Calculated properties

Within r²SCAN+rVV10, La2CBr (space group R-3m) (partner: Al(001)) is found to have a work of adhesion to Al(001) (r2SCAN+rVV10) of 1.91 J m-2 and a ratio of work of adhesion to work of cohesion for the interface with Al(001) (DFT, r2SCAN+rVV10) of 0.78. Ni8Ga4N (space group P4/mmm) was studied in r²SCAN, where its formation energy per atom equals -0.25 eV/atom. Sc6Al2O (space group Fm-3m) was studied in r²SCAN (remark: the crystal is unstable), where its exothermicity of the reaction with Mg(s) equals 0.23 eV per Mg atom. monolayer Sb2Te3 supported on Sc(0001) was studied in r²SCAN+rVV10 with HSE06 band edges (remark: the sheet didn't stay whole; this method failed a lab check: a barrier's change between two contacts, against spectra), where its Schottky barrier to the conduction band equals -0.106 eV and its Schottky barrier to the valence band equals 0.840 eV.